Calculated properties

According to DFT (PBEsol), ScGaO3 in Pcca has a mean electron effective mass of 0.45 electron masses. According to DFT (r2SCAN), ordered Sc0.25Ga0.25Al0.5N in P3m1 has a calculated smallest direct gap of 3.510 eV. According to DFT (r2SCAN), ordered Rb1.5K0.5Se in P-4m2 (remark: without LO-TO splitting) has a highest zone-center phonon frequency of 117 cm⁻¹. According to DFT (r2SCAN), Ag1 Li1 O4 Sr2 in P4/mmm (remark: without LO-TO splitting) has a highest zone-center phonon frequency of 584 cm⁻¹. According to DFT (r2SCAN), Pb3 Se2 Te2 Zn1 in Amm2 has a volume of 31.4 Å³ per atom. According to TM, Sn2Pb3Si3 in Cmm2 (+0.5% biaxial strain in the (001) plane) has a calculated band gap of 0.00 eV. At the DFT (PBEsol) level, La1 Nb1 S4 in I41/a (remark: doubtful: the cell is unstable against strain in DFT) shows an elastic constant C11 of 91.08 GPa, an elastic constant C12 of 55.23 GPa, an elastic constant C13 of 45.65 GPa, an elastic constant C33 of 77.21 GPa and an elastic constant C44 of 10.71 GPa. According to hybrid DFT (HSE06), Ca2 Ga1 Pt2 in C2/m has a calculated band gap of 0.00 eV. According to HSE06+BSE, ordered Sc0.5Al0.5N in P3m1 (ε_biax = +1% in the (11-20) plane) has a binding energy of the lowest direct exciton of 0.318 eV, an energy of the lowest bright exciton of 4.039 eV and a refractive index at 589 nm with excitons of 2.534. At the MACE-MPA-0 (machine-learned potential) level, Cu2 S3 Si1 in Imm2 (ε_biax = -1.5% in the (010) plane) shows a volume of 17.4 Å³ per atom. According to DFT (r2SCAN), As1 Ca5 P7 in Cm has a lattice constant a of 6.955 Å, a lattice constant b of 11.93 Å, a lattice constant c of 7.513 Å, a density of 2.758 g/cm³, a mean distance to the nearest neighbour of 2.460 Å and a β of the conventional cell of 108.1 °. According to TASK, Cs6B2AsP3 in P1 has a calculated band gap of 3.14 eV.